According to HSE06 hybrid DFT, Pt5Al in P4/mmm has a frequency of the lowest Γ-point optical mode (negative values denote imaginary frequencies) of 50.88 cm^-1.
At the optB86b-vdW level, PtNb₂Ta₂ in Cm, monoclinic (uniaxial ε_[010] = +3.6%, ε⊥ = 0) shows a mean density of states in a window of roughly ±0.2 eV centred on EF of 0.844 states/eV per atom.
According to GFN1-xTB (tight binding), 1T-TiS2 in P-3m1 (+1.12% shear strain between [11-20] and [1-100]) (remark: without LO-TO splitting) has a top zone-centre optical mode of 312 cm^-1.
At the DFT (PBEsol) level, MoRu₄Nb in P-6m2, hexagonal (remark: doubtful: the average over energy may be far from the value at the Fermi level itself, and can even change the other way) shows a mean density of states in a window of roughly ±0.2 eV centred on EF of 0.465 states/eV per atom.
According to HSE06 hybrid DFT, Mg₃HgSe₃Te in P3m1, trigonal (+2.4% biaxial strain in (11-20), no Poisson relaxation) has a calculated electronic band gap of 1.10 eV.
According to HSE06 hybrid DFT, Cu₂GeSTe₂ in Cm, monoclinic has a mean density of states in a window of roughly ±0.4 eV centred on EF of 0.175 states/eV per atom.
According to HSE06 hybrid DFT, SnFe3Ge2 in P6/mmm has a volume per atom of 16.7 Å3/atom.
According to SevenNet-l3i5 (machine-learned potential), AlRuW₂ in I4/mmm, tetragonal (remark: doubtful: the cell is unstable against strain in DFT) has a G_VRH of 42.55 GPa, an E_VRH of 121.0 GPa, an elastic constant C11 of 298.9 GPa, an elastic constant C12 of 295.1 GPa, an elastic constant C13 of 198.7 GPa and an elastic constant C33 of 338.6 GPa.
According to SCAN+rVV10, CuAu₇ in Fmmm, orthorhombic (remark: doubtful: it includes the strain energy of another functional's geometry) has a formation energy from the elements of -0.01 eV per atom.
According to GFN1-xTB (tight binding), SnGeSi₈ in Cm, monoclinic has a G_VRH of 40.49 GPa, an E_VRH of 104.4 GPa, a highest Γ-point phonon frequency of the simulation cell of 463.7 cm^-1, an energy relative to the composition-weighted average of GeSi₄ and SnSi₄ in their C2/m forms of -16.47 meV atom⁻¹, a ν_VRH of 0.289 and an empirically predicted hardness HV of 6.114 GPa.
At the HSE06 hybrid DFT level, Ti₂CP in P6₃/mmc, hexagonal shows a formation energy from the elements of -1.16 eV per atom.
According to LDA (VWN), MoPt3Al2 in P4/mmm has a mean density of states in a window of roughly ±0.2 eV centred on EF of 0.494 states/eV per atom.